LiSbS [P21/m] / MACE-MPA-0 (machine-learned potential) / softest optical mode frequency at q = 0 (negative if unstable) 29.21 1/cm
Cd5 S1 Se3 Te1 [No. 160], +2.4% axial strain along [11$\bar{2}$0] at fixed cross-section / PET-MAD-S 1.6 (machine-learned potential) / softest optical mode frequency at q = 0 (negative if unstable) 21.93 1/cm
C2 N2 Ta1 Zr3 [No. 65] / PET-OMAD-S (machine-learned potential) / softest optical mode frequency at q = 0 (negative if unstable) 124.8 1/cm
hexagonal Sc$_{3}$In [No. 194] / PET-OMAD-S (machine-learned potential) / softest optical mode frequency at q = 0 (negative if unstable) 90.42 1/cm
anti-NiAs-type niobium(III) nitride, +1.6% axial strain along [0001] at fixed cross-section / SevenNet-l3i5 (machine-learned potential) / softest optical mode frequency at q = 0 (negative if unstable) 157.1 1/cm
O6 Pb1 Sc2 Sn1 [No. 146] / GGA-PBEsol / softest optical mode frequency at q = 0 (negative if unstable) 81.68 1/cm / average electronic part of the relative permittivity 5.485 / n$_{avg}$ (long-wavelength limit, mean over directions) 2.342 / signed birefringence (n$_{ε}$ − n$_{ω}$) -0.059
Ca1 I4 Tl2 [No. 12], pressure: 3 GPa / r2SCAN meta-GGA / softest optical mode frequency at q = 0 (negative if unstable) 23.00 1/cm / average electronic part of the relative permittivity 5.352 / n$_{avg}$ (long-wavelength limit, mean over directions) 2.313
TaNb5 [Cmmm] / GGA-PBEsol / softest optical mode frequency at q = 0 (negative if unstable) 120.4 1/cm
cubic dimagnesium silicide, uniaxially strained by +1.2% along [001] / r2SCAN meta-GGA / softest optical mode frequency at q = 0 (negative if unstable) 253.5 1/cm
YNbO4 [P2/c], +1.2% uniaxial strain along [100] / GGA-PBEsol / softest optical mode frequency at q = 0 (negative if unstable) 144.2 1/cm
Cu2 Na1 Se4 V1 [No. 111] / HISS+SOC / softest optical mode frequency at q = 0 (negative if unstable) 57.23 1/cm
Al1 Lu1 O3 [No. 187] / r2SCAN+D3(BJ) / softest optical mode frequency at q = 0 (negative if unstable) 135.9 1/cm / average electronic part of the relative permittivity 3.134 / n$_{avg}$ (long-wavelength limit, mean over directions) 1.770 / signed birefringence (n$_{ε}$ − n$_{ω}$) 0.196; vs observed: Al1 Lu1 O3 (Pnma): refractive index = 1.94 (298 K, Ce-activated)
Cd2 Se1 Te2 Zn1 [No. 44] / PET-OMAD-S (machine-learned potential) / softest optical mode frequency at q = 0 (negative if unstable) 33.46 1/cm / lattice thermal conductivity (κ$_{xx}$ + κ$_{yy}$ + κ$_{zz}$)/3 at 300 K 3.735 W m-1 K-1 / average κ$_{L}$ at 300 K (isotopically pure) 3.790 W m-1 K-1
B2 CoGa [No. 221], uniaxially strained by +2% along [001] / HSE06 hybrid DFT / softest optical mode frequency at q = 0 (negative if unstable) 236.2 1/cm
Na2 S4 Sn1 Zn1 [No. 121] / PBEsol+D3(BJ) / softest optical mode frequency at q = 0 (negative if unstable) 54.73 1/cm
Cs1 Ga1 Se4 Zn2 [No. 23] / r2SCAN meta-GGA / softest optical mode frequency at q = 0 (negative if unstable) -34.96 1/cm / average electronic part of the relative permittivity 4.731 / n$_{avg}$ (long-wavelength limit, mean over directions) 2.175
MoPd4 [R-3m], +1.5% biaxial strain in the (0001) plane / r2SCAN meta-GGA / softest optical mode frequency at q = 0 (negative if unstable) 55.65 1/cm
ZnSnSb2 [R3m] / r2SCAN meta-GGA / softest optical mode frequency at q = 0 (negative if unstable) 36.67 1/cm
Ge3 Pt1 Sr1 [No. 107], pressure: 5 GPa / r2SCAN meta-GGA / softest optical mode frequency at q = 0 (negative if unstable) 97.73 1/cm
NiCo2Sn2 [P-6m2] / HSE12 (remark: not the ground state; doubtful: the run may have ended in a false, metastable or unconverged electronic or spin state) / softest optical mode frequency at q = 0 (negative if unstable) -194.3 1/cm
ordered ZnSe$_{0.5}$Te$_{0.5}$ [No. 122] / r2SCAN meta-GGA / softest optical mode frequency at q = 0 (negative if unstable) 63.87 1/cm / lattice thermal conductivity (κ$_{xx}$ + κ$_{yy}$ + κ$_{zz}$)/3 at 300 K 11.12 W m-1 K-1 / κ$_{L}$ perpendicular to c at 300 K 11.09 W m-1 K-1 / c-axis lattice thermal conductivity at 300 K 11.19 W m-1 K-1 / average κ$_{L}$ at 300 K (isotopically pure) 11.58 W m-1 K-1
SnGe5 [P3m1] / DFT-LDA / softest optical mode frequency at q = 0 (negative if unstable) 48.63 1/cm
Cu4 Mg1 Tl1 [No. 216] / HSE06 hybrid DFT / softest optical mode frequency at q = 0 (negative if unstable) 81.35 1/cm
CaMgSb [I4/mmm] / optB88-vdW / softest optical mode frequency at q = 0 (negative if unstable) 71.10 1/cm